Simulation summary

formula, space group, theory, result
ScY3P4, #65, DFT (r2SCAN), average Bader volume per Y atom 14.8 Å³; average Bader volume per Sc atom 11.2 Å³; average Bader volume per P atom 30.0 Å³
YNiIr2Si2, Imma, DFT (r2SCAN), average Bader volume per Y atom 14.3 Å³; average Bader volume per Ni atom 12.7 Å³; average Bader volume per Ir atom 21.3 Å³; average Bader volume per Si atom 10.7 Å³
alpha-Sn2P2O7, #14, DFT (r2SCAN), average Bader volume per Sn atom 24.2 Å³; average Bader volume per P atom 2.8 Å³; average Bader volume per O atom 16.6 Å³
In2LaBa, #123, DFT (r2SCAN), average Bader volume per Ba atom 31.1 Å³; average Bader volume per La atom 26.9 Å³; average Bader volume per In atom 40.5 Å³
La3PtIn, P21/m, DFT (r2SCAN), average Bader volume per La atom 27.2 Å³; average Bader volume per Pt atom 35.0 Å³; average Bader volume per In atom 37.6 Å³
ZnLa3, #71, DFT (r2SCAN), average Bader volume per La atom 32.3 Å³; average Bader volume per Zn atom 31.7 Å³
ordered Ba0.5Sr0.5BiO3, #4, DFT (r2SCAN), average Bader volume per Ba atom 24.0 Å³; average Bader volume per Sr atom 17.0 Å³; average Bader volume per Bi atom 14.9 Å³; average Bader volume per O atom 15.0 Å³
V5NiRh4, Pmmm, DFT (r2SCAN), average Bader volume per V atom 9.9 Å³; average Bader volume per Ni atom 13.6 Å³; average Bader volume per Rh atom 17.1 Å³
Rb3Ca2BiO6, C2/m, DFT (r2SCAN), average Bader volume per Rb atom 22.8 Å³; average Bader volume per Ca atom 12.2 Å³; average Bader volume per Bi atom 13.4 Å³; average Bader volume per O atom 16.0 Å³
Pb2MgB2O6, #12, DFT (r2SCAN), average Bader volume per Pb atom 19.8 Å³; average Bader volume per Mg atom 4.6 Å³; average Bader volume per B atom 1.5 Å³; average Bader volume per O atom 13.8 Å³
Ca4Pt2Au, R-3m, DFT (r2SCAN), average Bader volume per Ca atom 14.7 Å³; average Bader volume per Pt atom 41.6 Å³; average Bader volume per Au atom 29.8 Å³
AuInF6, P41212, DFT (r2SCAN), average Bader volume per Au atom 17.6 Å³; average Bader volume per In atom 10.6 Å³; average Bader volume per F atom 13.5 Å³
La2CuGa7, P4mm, DFT (r2SCAN), average Bader volume per La atom 22.9 Å³; average Bader volume per Cu atom 16.6 Å³; average Bader volume per Ga atom 19.2 Å³
LuGeTe3, #162, r2SCAN+rVV10, average Bader volume per Lu atom 16.2 Å³; average Bader volume per Ge atom 19.5 Å³; average Bader volume per Te atom 42.5 Å³
Ra2YCr3O8, P4/mmm, r2SCAN+U, average Bader volume per Ra atom 22.8 Å³; average Bader volume per Y atom 12.3 Å³; average Bader volume per Cr atom 8.6 Å³; average Bader volume per O atom 12.3 Å³
Al2Ti3O, #213, DFT (r2SCAN), average Bader volume per Ti atom 11.7 Å³; average Bader volume per Al atom 18.0 Å³; average Bader volume per O atom 10.3 Å³
Ni8GaP2, P-1, DFT (r2SCAN), average Bader volume per Ni atom 10.5 Å³; average Bader volume per Ga atom 11.7 Å³; average Bader volume per P atom 12.2 Å³
Be2MgBaF8, #12, DFT (r2SCAN), average Bader volume per Ba atom 24.9 Å³; average Bader volume per Mg atom 4.4 Å³; average Bader volume per Be atom 1.3 Å³; average Bader volume per F atom 15.7 Å³
IrRh2MgB, #123, DFT (r2SCAN), average Bader volume per Mg atom 5.5 Å³; average Bader volume per Rh atom 17.9 Å³; average Bader volume per Ir atom 20.8 Å³; average Bader volume per B atom 5.7 Å³
ordered Zr0.5Ti0.5N, #123, DFT (r2SCAN), average Bader volume per Zr atom 10.6 Å³; average Bader volume per Ti atom 8.6 Å³; average Bader volume per N atom 12.2 Å³
GaHSe, #8, r2SCAN+rVV10, average Bader volume per Ga atom 17.2 Å³; average Bader volume per H atom 10.2 Å³; average Bader volume per Se atom 33.7 Å³
NaPbF3, R3c, DFT (r2SCAN), average Bader volume per Na atom 7.9 Å³; average Bader volume per Pb atom 23.3 Å³; average Bader volume per F atom 15.9 Å³
SnCu5Ce, #62, DFT (r2SCAN), average Bader volume per Ce atom 19.6 Å³; average Bader volume per Cu atom 13.8 Å³; average Bader volume per Sn atom 21.8 Å³
Ga2Zn5Cu5, #166, DFT (r2SCAN), average Bader volume per Cu atom 13.2 Å³; average Bader volume per Zn atom 13.3 Å³; average Bader volume per Ga atom 15.6 Å³
Al3PdCa3Ge2, #189, DFT (r2SCAN), average Bader volume per Ca atom 13.5 Å³; average Bader volume per Pd atom 31.9 Å³; average Bader volume per Al atom 14.8 Å³; average Bader volume per Ge atom 33.4 Å³
PdTiBaAs2, #119, DFT (r2SCAN), average Bader volume per Ba atom 27.2 Å³; average Bader volume per Ti atom 11.2 Å³; average Bader volume per Pd atom 21.2 Å³; average Bader volume per As atom 27.8 Å³
PtNi2Ge, #123, DFT (r2SCAN), average Bader volume per Ni atom 10.4 Å³; average Bader volume per Pt atom 16.9 Å³; average Bader volume per Ge atom 12.2 Å³
ZnPt12Sb3, #123, DFT (r2SCAN), average Bader volume per Pt atom 17.0 Å³; average Bader volume per Zn atom 10.2 Å³; average Bader volume per Sb atom 15.0 Å³
La6AsSe2S3, #12, r2SCAN+rVV10, average Bader volume per La atom 23.0 Å³; average Bader volume per As atom 33.9 Å³; average Bader volume per Se atom 32.6 Å³; average Bader volume per S atom 28.5 Å³
CsNaFe9P6O24F2, #2, r2SCAN+U, average Bader volume per Cs atom 30.8 Å³; average Bader volume per Na atom 9.2 Å³; average Bader volume per Fe atom 10.4 Å³; average Bader volume per P atom 2.8 Å³; average Bader volume per O atom 14.5 Å³; average Bader volume per F atom 13.2 Å³
BaRhSn, C2/m, DFT (r2SCAN), average Bader volume per Ba atom 28.4 Å³; average Bader volume per Rh atom 25.0 Å³; average Bader volume per Sn atom 32.2 Å³
Sn2Co2Th, #129, DFT (r2SCAN), average Bader volume per Th atom 23.5 Å³; average Bader volume per Co atom 16.1 Å³; average Bader volume per Sn atom 22.0 Å³